1. In₂Cu₉Ca (#166): r²SCAN 3d orbital population per Cu atom (occupied states) 9.8, centroid of the occupied Cu 3d PDOS (E_F = 0) -3.11 eV, 5s orbital population per In atom (occupied states) 1.3, centroid of the occupied In 5s PDOS (E_F = 0) -5.66 eV, 5p orbital population per In atom (occupied states) 2.6, centroid of the occupied In 5p PDOS (E_F = 0) -3.66 eV
2. C₂₅H₃₅NO₄ (#1): r²SCAN+rVV10 cell volume per atom 8.4 Å³/atom
3. Ta5Mn24 (I-43m): r²SCAN cell volume per atom 14.1 Å³/atom
4. Na₂AmO₅B (#63): r²SCAN shifted to the HSE06 gap calculated onset energy in excess of the band gap E_g 0.04 eV, threshold energy for direct absorption of 10 per micrometer 2.69 eV, linear absorption coefficient (direct transitions, 589 nm) 0.00 per μm, ideal solar cell efficiency for a 0.5 μm thick absorber with direct absorption only 8.1 %
5. FeCs₃O₃ (#14): r²SCAN+U hole effective mass at 13° from the a* axis 29 m0
6. NaAgPb2Br6 (R3): r²SCAN+rVV10 shifted to the HSE06 gap threshold energy for direct absorption of 1 per micrometer 3.93 eV, calculated onset energy in excess of the band gap E_g 0.16 eV, threshold energy for direct absorption of 10 per micrometer 4.04 eV, linear absorption coefficient (direct transitions, 589 nm) 0.00 per μm, ideal solar cell efficiency for a 0.5 μm thick absorber with direct absorption only 0.1 %
7. GaZn₃Ag₄La₂ (#115): r²SCAN Bader partial charge averaged over La sites 1.57 e, Bader partial charge averaged over Ag sites -0.69 e, Bader partial charge averaged over Zn sites -0.08 e, Bader partial charge averaged over Ga sites -0.13 e
8. KZnScCl6 (P-31c): r²SCAN+rVV10 EFG tensor eigenvalue V_zz for K -0.88 ×10²¹ V/m², EFG asymmetry (K) 0.00, magnitude of C_Q(K) 1.28 MHz, highest-frequency K NQR line 0.639 MHz, EFG tensor eigenvalue V_zz for Zn -0.23 ×10²¹ V/m², EFG asymmetry (Zn) 0.00
9. Al₂Zn₇Ag₃ (#10): r²SCAN Im ε_inter at ħω = 3 eV 9.7, Im ε_inter at ħω = 5 eV 2.4
10. Al₆VHf (#123): r²SCAN magnitude of C_Q(V) 6.04 MHz, highest-frequency V NQR line 1.29 MHz
11. IrCrSbO₆ (#102): r²SCAN+U mean Bader atomic volume of chromium 7.6 Å³, mean Bader atomic volume of iridium 12.1 Å³, mean Bader atomic volume of antimony 9.2 Å³, mean Bader atomic volume of oxygen 11.4 Å³
12. C₂₄H₂₈F₁₀N₂O₆ (#2): r²SCAN+rVV10 Bader partial charge averaged over C sites 0.56 e, Bader partial charge averaged over H sites 0.09 e, Bader partial charge averaged over O sites -1.13 e, Bader partial charge averaged over N sites -1.23 e, Bader partial charge averaged over F sites -0.68 e
13. IrRuO₄ (#65): r²SCAN elastic modulus c44 109 GPa, elastic modulus c55 127 GPa, elastic modulus c66 28.5 GPa
14. MgLa₂N₂I₂ (#139): r²SCAN+rVV10 shifted to the HSE06 gap n_o(589 nm) 2.55, refractive index n_c at 589 nm 2.60
15. RuLa₃Ba (#47): r²SCAN Im ε_inter at ħω = 0.5 eV 46, Im ε_inter at ħω = 0.75 eV 42, Im ε_inter at ħω = 1 eV 33, Im ε_inter at ħω = 1.25 eV 23, Im ε_inter at ħω = 1.5 eV 19, Im ε_inter at ħω = 2 eV 17
16. ScRh2Ir (Cmmm): r²SCAN elastic modulus c44 154 GPa, elastic modulus c55 74.0 GPa, elastic modulus c66 153 GPa